Computed values

Calculations on the reaction MoCl5 → MoCl4* + Cl* at a full inhibitor layer of trimethylamine (bound by NMe3 → C3H8N* + ½ H2; 3.4 per nm²), less one molecule per cell, on clean tungsten (110) surface (lateral cell area 1.48 nm², under 10 Pa of gas) with transition-state theory on optB88-vdW//r²SCAN+rVV10 (remark: not checked against measurements; an unconfirmed saddle; other bonds change too; with estimated vibrations) yield a log10 of the reverse rate constant in s⁻¹ (400 °C) of 3.6.
Calculations on the reaction WF6 → WF5* + F* at a full inhibitor layer of acetylacetone (enol) (bound by Hacac → C5H7O2* + ½ H2; 3.4 per nm²), less one molecule per cell, on bare TiN(100) (1.78 nm² cell, gas at 10 Pa) with transition-state theory on rev-vdW-DF2//r²SCAN+rVV10 (remark: not checked against measurements; from a constrained structure, not a true saddle; the rate leaves out the wait in a deeper state, so may be far too fast; the top may be a constrained point on the way into the layer; with estimated vibrations) yield a log10 of the reverse rate constant in s⁻¹ (400 °C) of -4.9 and a log10 of the reaction probability per collision (400 °C) of -0.7.
With transition-state theory on HSE06-D3(BJ)//r²SCAN+rVV10, we obtain for the reaction [CH3O3S]* + HfCp(NMe2)3 → NMe2* + [CH3O3S]Hf(C5H5)(NMe2)2* (HfCp(NMe2)3 = (cyclopentadienyl)tris(dimethylamido)hafnium) at a full inhibitor layer of methanesulfonic acid (bound by MeSO3H + OH* → CH3SO3* + H2O; 4.2 per nm²) on a-HfO2 with a surface OH coverage of 6.7 per nm² (lateral cell area 1.19 nm², under 10 Pa of gas) (remark: not checked against measurements; from a constrained structure, not a true saddle; in the adsorbed product the ligand only bridges to the surface; one patch of a glass that a learned potential made; other bonds change too; with estimated vibrations) a log10 of the reverse rate constant in s⁻¹ (250 °C) of -1.9.
Calculations on the reaction [C2H3O2]* + HfCl4 → Cl* + [C2H3O2]HfCl3* at a full inhibitor layer of acetic acid (bound by AcOH → C2H3O2* + ½ H2; 7.6 per nm²) on clean ruthenium (0001) surface (lateral cell area 1.57 nm², under 10 Pa of gas) with transition-state theory on r²SCAN+rVV10 (remark: not checked against measurements; a chelated product may be lower; a product has no bond to the surface, and might desorb; with estimated vibrations) yield a log10 of the reverse rate constant in s⁻¹ (250 °C) of -3.6.
With transition-state theory on optB88-vdW//r²SCAN+rVV10, we obtain for the reaction MoCl5 → MoCl4* + Cl* at a full inhibitor layer of pyrrole (bound by pyrrole → C4H4N* + ½ H2; 4.6 per nm²) on bare Mo(110) (1.54 nm² cell, gas at 10 Pa) (remark: not checked against measurements; each molecule is taken to wait as the bound ion; from a constrained structure, not a true saddle; the inhibitors move aside, over an unknown barrier; the top may be a constrained point on the way into the layer; with estimated vibrations) a log10 of the reverse rate constant in s⁻¹ (400 °C) of 1.9.